Within a mean-field microkinetic model on optB88-vdW//rev-vdW-DF2 (worse than guessing on published processes), thermal ALD of NiAl on Al-terminated NiAl(100) from Ni(tmeda)Cl2, then Al(N(CH3)2)3, then H2 (doses: 10 Pa for 2 s then 100 Pa for 10 s then 100 Pa for 10 s, with 5 s purges, tmeda: tetramethylethylenediamine) (remark: this model missed its lab check; growth from the precursor alone may be false; the precursor already loosens a ligand as it lands; the model has no sink for the precursor's carbon, so any that stays limits growth; saturation is unsure, as dense layers rebuild the surface; self-limited growth, off the film's composition, with solid C favoured; not yet steady) is found to have a net Al atom uptake per ALD cycle at 200 °C of 0.77 atoms/nm² and a net Ni atom uptake per ALD cycle at 200 °C of 1.6 atoms/nm². Within a mean-field microkinetic model on r2SCAN+rVV10//rev-vdW-DF2 (worse than guessing on published processes), thermal ALD of TiAl on Al-terminated γ-TiAl(110) from TiCpCl3, then Al(CH3)2Cl, then H2 (doses: 10 Pa for 2 s then 100 Pa for 10 s then 100 Pa for 10 s, with 5 s purges) (remark: this model missed its lab check; the model has no sink for the precursor's carbon, so any that stays limits growth; saturation is unsure, as dense layers rebuild the surface; the slab's lower magnetic state isn't used; the cycles deposit an excess of the co-reactant's metal, with solid C favoured; the co-reactant alone keeps depositing its own metal) is found to have a net Al atom uptake per ALD cycle at 400 °C of 60 atoms/nm². Within a mean-field microkinetic model on r2SCAN+rVV10//rev-vdW-DF2 (worse than guessing on published processes), thermal ALD of Al3Ta on Al-terminated Al3Ta(110) from Ta(CH3O)5, then AlCl3, then H2 (doses: 10 Pa for 2 s then 100 Pa for 10 s then 100 Pa for 10 s, with 5 s purges) (remark: this model missed its lab check; the model has no sink for the precursor's carbon, so any that stays limits growth; saturation is unsure, as dense layers rebuild the surface; no growth of Al3Ta, with solid Al2O3 favoured; that may be false, as this functional puts deposition too far uphill) is found to have a net Al atom uptake per ALD cycle at 100 °C of -0.016 atoms/nm², a net Ta atom uptake per ALD cycle at 100 °C of 0.00 atoms/nm² and a net Ta atom uptake per ALD cycle at 400 °C of 0.0056 atoms/nm². thermal ALD of CuAl2 on Al/Cu-terminated θ-CuAl2(101) from Cu(hfac)(vtms), then Al(CH3)3 (doses: 10 Pa for 2 s then 100 Pa for 10 s, with 5 s purges, hfac: hexafluoroacetylacetonate, vtms: vinyltrimethylsilane, SiC5H12) was studied in a mean-field microkinetic model on r2SCAN+rVV10//rev-vdW-DF2 (worse than guessing on published processes) (remark: this model missed its lab check; the precursor already loosens a ligand as it lands; the model has no sink for the precursor's carbon, so any that stays limits growth; saturation is unsure, as dense layers rebuild the surface; no growth of CuAl2, with solid C favoured; that may be false, as this functional puts deposition too far uphill; the co-reactant alone keeps depositing its own metal), where its net Al atom uptake per ALD cycle at 200 °C equals 0.00 atoms/nm², its net Cu atom uptake per ALD cycle at 200 °C equals 0.00 atoms/nm², its net Al atom uptake per ALD cycle at 300 °C equals 0.00 atoms/nm², its net Cu atom uptake per ALD cycle at 300 °C equals 0.00 atoms/nm², its net Al atom uptake per ALD cycle at 400 °C equals 0.00 atoms/nm² and its net Cu atom uptake per ALD cycle at 400 °C equals 0.00 atoms/nm².